DFT results

Hf2Ni2AlAs (space group I-42d) / PBEsol / stiffness matrix element C33 252.3 GPa / stiffness matrix element C44 81.45 GPa / maximum zone-centre vibrational frequency of the computational cell 337.1 cm^-1 / isotropic Poisson ratio (VRH) 0.264 / polycrystalline P-wave velocity 5.147 km s⁻¹ / polycrystalline transverse sound velocity 2.913 km s⁻¹
Cu2ZnAsS4 (space group I-42m), P substituting for S, 1 in 16 / r2SCAN / energy of substitution 0.66 eV
HgZn2Se3 (space group Cc), (010) surface, 6.2 Å film / r2SCAN / CBM depth below vacuum 4.02 eV
Zr2O (space group P4_2/mnm), (001) surface plane, film thickness 9.8 Å / vdW-DF3-opt2 / electronic DOS in a window of about ±0.2 eV centered on the Fermi energy 0.808 states/eV per atom
ilmenite-type LiNbO3 (space group R-3), Sn-for-Li substitution (Sn_Li), on 1 of 8 sublattice sites / HLE16 / total spin moment per cell 1.001 μB / highest spin moment of any atom 0.653 μB
Pb7S3Se4 (space group C2/m), (100) surface plane, film thickness 8.6 Å / TM / CBM depth below vacuum 3.94 eV
Ba2LaO3 (space group Immm), (010) surface plane, film thickness 10.6 Å / PBEsol / surface formation energy 0.42 J m-2
CoNi (space group C2/m), (001) surface plane, film thickness 15.1 Å / PBEsol / surface formation energy 2.62 J m-2
VCo3 (space group Pm-3m), As substituting for V, 1 in 8 / LDA / electronic DOS in a window of about ±0.4 eV centered on the Fermi energy 1.055 states/eV per atom
Ag2SnTe3 (space group Fdd2), I-for-Te substitution (I_Te) (site 1 of 3), on 1 of 12 sublattice sites / PET-OMat-S (machine-learned potential) / energy of substitution 0.13 eV
CaO2 (space group C2/c), (010) surface plane, film thickness 5.3 Å / WC / CBM depth below vacuum 0.89 eV
InAl4P3Sb2 (space group R3m), (11-20) surface, 8.2 Å film / HSE06 / CBM depth below vacuum 3.98 eV
Rb2ReI6 (space group Fm-3m), (111) surface plane, film thickness 19.4 Å / PBEsol (remark: not the ground state) / surface formation energy 0.06 J m-2
La2RhSe (space group R-3m), (11-20) surface plane, film thickness 6.2 Å / PET-OMat-S (machine-learned potential) / surface formation energy 0.87 J m-2
tetragonal LiYF4, (001) surface plane, film thickness 8.0 Å / SevenNet-l3i5+D3(BJ) (machine-learned potential) / surface formation energy 0.82 J m-2
BaSrSe2O6 (space group R-3), neutral H interstitial (H_i), 30-atom supercell / HSE06 (remark: doubtful: differences from other cells or methods may come from unequal k-meshes, smearings or other settings) / highest spin moment of any atom 0.171 μB
MgCd2Hg2S5 (space group Imm2), (100) surface plane, film thickness 6.2 Å / HSE06 / calculated lowest direct band-gap energy E_dir 2.005 eV
MgCd2S2Se (space group Imm2), (100) surface plane, film thickness 6.2 Å / LDA / CBM depth below vacuum 4.28 eV
Pd6SnTe2 (space group Cm) / HSE06 / electronic DOS in a window of about ±0.4 eV centered on the Fermi energy 0.330 states/eV per atom
TiPdIn (space group P-62m), (10-10) surface plane, film thickness 17.6 Å / PBEsol / work function 4.45 eV
MgNb17C9 (space group Cm) / HSE06 / electronic DOS in a window of about ±0.4 eV centered on the Fermi energy 0.367 states/eV per atom
VGeO4 (space group I4_1md) / WC (remark: doubtful: it includes the strain energy of another functional's geometry) / formation energy from the elements -2.02 eV/atom
K2PdNiH6 (space group P-3m1) / r²SCAN+rVV10 / electronic DOS in a window of about ±0.4 eV centered on the Fermi energy 0.093 states/eV per atom
CoMnS3 (space group P2_1/m), (100) surface plane, film thickness 22.6 Å / PBEsol / avg. NN distance r_NN 2.216 angstrom / slab thickness d between the centres of the outermost atoms 22.04 angstrom / min. internuclear distance 2.149 angstrom